At the one-shot HSE06 on r2SCAN+rVV10 orbitals and geometries level, a freestanding (101)-oriented tetragonal ZrO2 (P42/nmc) thin film with a thickness of 6 cation layers (indexed on a 3.6 × 3.6 × 5.2 Å cell, with 2 H2O taken up on each face, doped with 1 La for Zr and 1 interstitial H per 45 Å² cell, dopants in the middle layers) (remark: not checked against measurements; sensitive to the arrangement of H; the k-mesh can miss a band edge) shows a depth of the valence band maximum below the higher of the two surface vacuum levels of 7.88 eV, an IE (lower-E_vac face) of 7.29 eV, an electron affinity of the surface with the higher vacuum level of 2.26 eV, an electron affinity (EA) on the lower-vacuum-level side of 1.67 eV and a theoretical energy gap (counting any surface states) of 5.62 eV.
According to rev-vdW-DF2, the reaction Mo((CH3)3CN)2(N(CH3)2)2* → Mo((CH3)3CN)2(CH3NCH2)(N(CH3)2)* + H* on Mo(110) precovered with 14.3 Si per nm² (1.75 nm² cell) (remark: this method missed its lab check on clean surfaces' barriers; the clean surface's cell may differ in width) has a difference in gas-referenced transition-state energy between the covered and clean surfaces (covered − clean) of 3.84 eV.
According to r2SCAN on HSE06 geometries, a vacant Mg site paired with a N atom occupying an O lattice site in rock-salt magnesium monoxide (charge 0, spin 1/2, about Cs symmetry, nucleus: O with 1 N at 1.42 Å and 3 Mg at 1.99 to 2.29 Å, 1.42 Å from the atom with the most spin) (remark: this charge is never the stable one) has an e²qQ/h for ¹⁷O of -13.0 MHz and a site spin magnetisation (Voronoi-cell integration) of 0.197 electrons.
At the DFT-HSE06 level, oxygen vacancy (V_O) in amorphous indium titanium oxide with In:Ti = 5:1 (remark: a learned potential made the glass; not checked against measurements; the RPA puts such levels lower in energy; single trapped electrons weren't searched, and may be lower in hybrids; leaves out sites that trap nothing; some of its traps are shallow in r2SCAN, and may ionise in a larger cell) shows a site-to-site standard deviation of the +2/0 thermodynamic transition level of 0.35 eV, a standard deviation among sites of the charge-state transition level (+2/0), after any energetically downhill hop in either charge state of 0.32 eV and a standard deviation across sites of the ε(+2/0) level, with the +2 and 0 states at the same site of 0.41 eV.
According to DFT-r2SCAN, an O atom (bonded to 3 In; 2.69 Å from the defect) at an O vacancy (charge +2; the missing O was bonded to 2 In and 2 Zn; nearest metals Zn at 2.1 Å, In at 2.4 Å, Zn at 2.5 Å, In at 2.7 Å and In at 3.2 Å) in amorphous oxide of In and Zn in the atomic ratio 2:1 (remark: not checked against measurements; a learned potential made the glass; without the cell's charged background, about 0.2 eV higher per unit of positive charge; with the core hole its sign may differ) has an initial-state O 1s core-level binding energy shift relative to the O average in the defect-free film of -0.09 eV and an initial-state O 1s core-level shift (CLS) from the same atom's binding energy in the pristine structure of 0.64 eV.
At the r2SCAN+rVV10 level, a neutral Te atom on Ge's site in clean Ge(001)-2×1, strained by −3.0% in its plane (1.20 nm² cell) (remark: this method missed its lab check; may include the trapping of the dopant's carrier) shows an energy change on moving the atom from the ninth to the second layer of -2.07 eV, an E_seg(9→3), site below a dimer row, negative = favourable of -1.47 eV, a segregation energy to the 4th atomic layer from the 9th, between the dimer rows (negative = energetically favored) of -0.91 eV and an E_seg(9→6), negative = favourable of -0.39 eV.
According to transition-state theory on HSE06-D3(BJ)//r2SCAN+rVV10, the reaction O-H* + SiH2(NMe2)2 → O-SiH2(NMe2)* + HNMe2 (first ligand exchange) on hydroxylated Al2O3(0001) of the α phase, with 15.3 bridging OH groups per nm² (simulation cell of area 1.37 nm²) (remark: r2SCAN+rVV10 missed its lab check on barriers) has a log_10 k(100 °C) for barrier crossing by the adsorbed reactant (k in s⁻¹) of 5.3, a log_10 k(200 °C) for barrier crossing by the adsorbed reactant (k in s⁻¹) of 6.7, a log_10 k(300 °C) for barrier crossing by the adsorbed reactant (k in s⁻¹) of 7.6 and a log_10 k(400 °C) for barrier crossing by the adsorbed reactant (k in s⁻¹) of 8.2.
At the CCSD(T)//ωB97X-D3(BJ) level, the gas-phase dissociative electron attachment e⁻ + YCl3(NHMe2) → YCl2(NHMe2)⁻ + Cl (remark: not checked against measurements) shows a thermochemical threshold Eth(0 K) of 4.85 eV.
At the HSE06 ΔSCF on r2SCAN geometries level, an O atom (neighbours In at 2.08 Å (which has 6 O), In at 2.09 Å (6 O), In at 2.19 Å (6 O); 2.63 Å from the defect) at interstitial H (charge -1; as H on metal; nearest metals In at 1.8 Å, Ga at 2.1 Å, In at 2.7 Å, In at 2.9 Å and In at 3.3 Å) in amorphous oxide of In and Ga in the atomic ratio 3:1 (remark: not checked against measurements; a learned potential made the glass; usually not the lowest form at this charge; without the cell's charged background, about 0.2 eV higher per unit of positive charge) shows an O 1s core-level binding energy shift relative to the O average in the defect-free film of -0.94 eV.
At the DFT-HSE06 level, Si on P's site in Ga3AlP4 (P-43m) (an ordered alloy) (remark: not checked against measurements) shows a maximum stable charge state, q_max of 0.00 e and a q_min (lowest stable charge state) of -1 e.
At the RPBE level, Ti on the Si site at the coincidence interface between tetragonal WSi2(110) and N-terminated TiN(111) (areal solute density 1/0.71 nm⁻², commensurate 4:9 surface cells, θ = 0.2°, ε(TiN) = 1.2%, 0.4%) (remark: not checked against measurements; an idealized interface, with no sites tried inside the TiN; the solute relaxes over 1 Å off that site) shows a minimum segregation energy over all sites, relative to a substitutional site in bulk WSi2 (negative if bound) of -2.38 eV.
At the DFT-HSE06 level, an Y atom occupying a Hf lattice site paired with an Al atom occupying a Hf lattice site in polar orthorhombic hafnium(IV) oxide (Pca2_1) (lowest-energy configuration for each charge state) (remark: its two charges lie on unlike sites or axes; not checked against measurements) shows a thermodynamic transition level ε(0/-2) relative to the valence band maximum at a hydrostatic volumetric strain of -1.5% of 1.467 eV, a thermodynamic transition level ε(0/-2) relative to the valence band maximum at a hydrostatic volumetric strain of +1.5% of 1.505 eV, a (0/-2) charge transition level above the VBM at -2% biaxial strain in the (001) plane of 1.433 eV, a (0/-2) charge transition level above the VBM at -1% strain under uniaxial stress along [100] of 1.482 eV and a (0/-2) charge transition level above the VBM at +1% strain under uniaxial stress along [100] of 1.488 eV.
According to HSE06 + one-dimensional multiphonon theory, As on Si's site next to P on C's site in 4H-SiC (P63mc) (on the hexagonal site of C and the quasi-cubic site of Si, net spin 0 μB at charge +2 and 1 μB at charge +1, in a metastable form at charge +2) (remark: the same atoms are lower as another defect; one charge is never the lowest (negative U); the pair isn't bound at some charges; from an extrapolated curve; near or past the s-wave limit, so it only shows fast capture; such values missed their lab check badly, and real capture can be far faster) has a σn (direct multiphonon, 300 K, q = +2) of 9.7e-13 cm², a σn (direct multiphonon, 150 K, q = +2) of 2e-12 cm², a σn (direct multiphonon, 450 K, q = +2) of 6.1e-13 cm², a direct multiphonon rate coefficient for electron capture at T = 300 K into the defect with initial charge q = +2 of 1.9e-05 cm³/s and a thermal activation energy of σn near 300 K, electron capture at q = +2 of -0.03 eV.
According to r2SCAN with HSE06 band edges, a Cu atom occupying an In lattice site in cubic ordered In0.25Al0.75As (P-43m) (chemically ordered alloy, growth conditions giving the lowest formation energy, Δμ(Cu) = 0 eV, Δμ(In) = -0.77 eV with respect to elemental Cu and In) (remark: the defect may not keep this charge in a larger cell; not checked against measurements) has a formation energy at the VBM for charge state +2 of 2.33 eV.
At the PBEsol (partly with r2SCAN force constants) + T-matrix and Boltzmann transport level, a Si atom occupying an O lattice site in rhombohedral IGZO (ZnInGaO4) (R3m) (ordered model, O site with 1×Zn + 3×In coordination, q = +4 e, Si moves off the site into a vacancy-plus-interstitial-like geometry, carrier scattering neglected, 1×10²⁰ defects per cm³) (remark: the same calculation in r2SCAN missed its lab check on dopants that give free carriers; the defect's scattering is probably a little low; the real, disordered material conducts heat much less well; rough, as an atom is too loosely held to be harmonic) shows a mean phonon scattering rate at 0.5 THz due solely to defect-induced IFC changes of 0.67 ns⁻¹, a mean phonon scattering rate at 1 THz due solely to defect-induced IFC changes of 99 ns⁻¹, a mean phonon scattering rate at 1.5 THz due solely to defect-induced IFC changes of 110 ns⁻¹, a mean phonon scattering rate at 2 THz due solely to defect-induced IFC changes of 260 ns⁻¹, a mean phonon scattering rate at 3 THz due solely to defect-induced IFC changes of 140 ns⁻¹ and a mean phonon scattering rate at 4 THz due solely to defect-induced IFC changes of 160 ns⁻¹.
According to RPBE ΔSCF on r2SCAN+rVV10 geometries, a surface Rh atom (bonded to 9 Rh, and to O of the adsorbate; 0.1 Å above the adsorbate-free surface's top heavy atom) beside intact adsorbed WOCl4 on clean Rh(111) (coverage 1.01 × 10¹⁴ cm⁻²) (remark: its lab check passed, but had no case like this; partly dissociated, with a bond stretched by over 18%; at best metastable, as a reacted form is lower) has a Rh 3d5/2 binding energy (referenced to the Fermi level, calibrated to one measured line) of 307.05 eV and a XPS chemical shift of Rh 3d5/2 from the substrate component of -0.17 eV.
According to binary-encounter-Bethe (BEB) theory on G0W0 levels//ωB97X-D3(BJ), gaseous ReOCl (name: chlorooxorhenium) (remark: not checked against measurements) has a σ_max (total electron-impact ionization) of 10.5 Å² and an incident electron energy at maximum ionization cross section of 74 eV.
According to r2SCAN+rVV10, TiBr4 adsorbed on TiN(111), with a full layer of NH in the places of the next N (coverage 1.08 per nm², intact) (remark: an idealized termination) has a net charge of the adsorbed species by Bader partitioning of -0.59 e, a change in work function on adsorption (ΔΦ) of 2.50 eV and a modulus of the adsorbate's Hirshfeld-projected spin magnetic moment of 0.71 μ_B.
According to transition-state theory with Eckart tunneling on r2SCAN-D4//ωB97X-D3(BJ) (ωB97X-V for some structures), the gas-phase ligand exchange MoF6 + In(CH3)3 → Mo(CH3)F5 + In(CH3)2F (remark: not checked against measurements; the pair may be trapped as a complex) has a log₁₀ of the rate coefficient in cm³ molecule⁻¹ s⁻¹ at 100 °C in the high-pressure limit of -18.3, a log₁₀ of the rate coefficient in cm³ molecule⁻¹ s⁻¹ at 200 °C in the high-pressure limit of -17.7, a log₁₀ of the rate coefficient in cm³ molecule⁻¹ s⁻¹ at 300 °C in the high-pressure limit of -17.3 and a log₁₀ of the rate coefficient in cm³ molecule⁻¹ s⁻¹ at 400 °C in the high-pressure limit of -16.9.
According to harmonic transition-state theory on optB88-vdW//rev-vdW-DF2, the reaction Co(CH2CHCH2)* → Co* + CH2CHCH2* on Co/Si-terminated CoSi2(110) (remark: the same calculation in rev-vdW-DF2 missed its lab check on barriers) has a decadic logarithm of the forward rate coefficient in s⁻¹ at 200 °C of 7.2, a decadic logarithm of the forward rate coefficient in s⁻¹ at 300 °C of 8.2, a decadic logarithm of the forward rate coefficient in s⁻¹ at 400 °C of 9.0 and a log10 of the reverse rate constant in s⁻¹ at 300 °C, per site at unit coverages of 5.2.
According to r2SCAN+rVV10, F2 adsorbed on W(110)-(2×1)-O with 0.5 ML O in threefold hollows (coverage 0.88 per nm², reacted: split into 2 × F (on W), 1 F-F bond opened) (remark: not checked against measurements) has a ΔE_ads, reactive, from the gas phase (exothermic < 0) of -8.14 eV.
At the r2SCAN+rVV10 level, a free-standing (101) film of 6 cation layers cut from tetragonal (P42/nmc) Hf0.5Zr0.5O2 (indexed on a 3.6 × 3.6 × 5.2 Å cell, Hf and Zr in alternate planes, bare, doped with 1 Zn for Hf and 1 O vacancy per 45 Å² cell, dopants in the outermost cation layer) (remark: not checked against measurements; the doped film is only metastable) shows a mean doping-induced bond-vector change in cation layer 1 from the dopant-side face of 0.57 Å, a mean doping-induced bond-vector change in cation layer 2 from the dopant-side face of 0.21 Å, a mean doping-induced bond-vector change in cation layer 3 from the dopant-side face of 0.04 Å, a mean doping-induced bond-vector change in cation layer 4 from the dopant-side face of 0.01 Å, a mean doping-induced bond-vector change in cation layer 5 from the dopant-side face of 0.00 Å and a mean doping-induced bond-vector change in cation layer 6 from the dopant-side face of 0.00 Å.
At the DFT-PBEsol level, the band of the antisymmetric Hf-Cl stretch of Cl bonded to Hf (one mode per cell) at the reacting site after the step O-H* + HfCl4 → O-HfCl3* + HCl on a-SiO2 surface at a coverage of 4.1 OH/nm² (simulation cell of 1.5 nm²) (remark: not checked against measurements; one small patch, and a learned potential made the glass; the product may have lower forms; less sure, as it couples to atoms that were held; rough, from few k-points) shows an in-plane IR intensity per cell (x + y) of 41 km/mol.
According to DFT-r2SCAN, diffusion of the pair of substitutional Mn and a vacancy on Si sites along the coincidence interface of tetragonal MoSi2(110) with Ti-terminated TiN(111) (4:9 heterointerface supercell, azimuthal angle 0.1°, misfit strain of 0.9% and 0.6% accommodated in TiN) (remark: this method missed its lab check; an idealized interface) has a segregation energy relative to the same defect in bulk MoSi2 (negative = favourable) of -1.22 eV.